Calculated properties

We ran r²SCAN on Ba3ZnO4 (Pmm2) and found that its total magnetic moment per atom is 0.0 Bohr magnetons per atom. We ran r2SCAN+rVV10 on Cu3Hg2I7 (C2221) and found that its total magnetic moment per atom is 0.0 Bohr magnetons per atom. When Ni22Ge7S4 (Amm2) is calculated with r2SCAN+rVV10 (remark: the magnetic order is undecided), the total magnetic moment per atom is 0.0 Bohr magnetons per atom. When BiInSn6Te8 (Fm-3m) is calculated with r²SCAN, the total magnetic moment per atom is 0.0 Bohr magnetons per atom. When MoRuBi4 (P21212) is calculated with r2SCAN+rVV10, the total magnetic moment per atom is 0.0 Bohr magnetons per atom. When Ta3Re (Fm-3m) is calculated with GGA-PBEsol, the total magnetic moment per atom is 0.0 Bohr magnetons per atom. When Nb3Mo3Tc (Pnma) is calculated with r²SCAN, the total magnetic moment per atom is 0.0 Bohr magnetons per atom. We ran r²SCAN on BaSi2S5 (Fd-3m) and found that its total magnetic moment per atom is 0.0 Bohr magnetons per atom. We ran r2SCANh on LiZn5Ta5O17(SO4) (Cc) and found that its total magnetic moment per atom is 0.0 Bohr magnetons per atom. When Sr3IrO6 (P21/c) is calculated with r2SCAN+rVV10, the total magnetic moment per atom is 0.0 Bohr magnetons per atom. When La23RuO24(O2)12 (Pm) is calculated with PBE0 (remark: the magnetic order is undecided), the total magnetic moment per atom is 0.0 Bohr magnetons per atom. When Ti2Ta2AlC3 (R-3m) is calculated with r²SCAN, the total magnetic moment per atom is 0.0 Bohr magnetons per atom. We ran r²SCAN on Pt5In3 (Pbam) and found that its total magnetic moment per atom is 0.0 Bohr magnetons per atom. When Zn20Al19Sb3As20S18 (Cm) is calculated with r2SCANh, the total magnetic moment per atom is 0.0 Bohr magnetons per atom. When Y3Ni2Cu9 (Immm) is calculated with r²SCAN, the total magnetic moment per atom is 0.0 Bohr magnetons per atom. We ran r²SCAN on Ti4Cd2C3 (P-3m1) and found that its total magnetic moment per atom is 0.0 Bohr magnetons per atom. We ran r²SCAN on Cs2PdGeO4 (P42/m) and found that its total magnetic moment per atom is 0.0 Bohr magnetons per atom. When Zr3Ti2NiSb3 (P63/mcm) is calculated with r²SCAN, the total magnetic moment per atom is 0.0 Bohr magnetons per atom. We ran r2SCANh on Cu15In8Al8RhS32 (P2) and found that its total magnetic moment per atom is 0.0 Bohr magnetons per atom. When Sc3HfC2 (R-3m) is calculated with r²SCAN (remark: the magnetic order is undecided), the total magnetic moment per atom is 0.0 Bohr magnetons per atom. We ran r²SCAN on RbTi5N6 (P-3m1) and found that its total magnetic moment per atom is 0.0 Bohr magnetons per atom. We ran r²SCAN on MgPt8 (I4/mmm) and found that its total magnetic moment per atom is 0.0 Bohr magnetons per atom. We ran r²SCAN on KNaSbOF5 (P4212) and found that its total magnetic moment per atom is 0.0 Bohr magnetons per atom. We ran r²SCAN on Na5WSbS8 (I-4) and found that its total magnetic moment per atom is 0.0 Bohr magnetons per atom.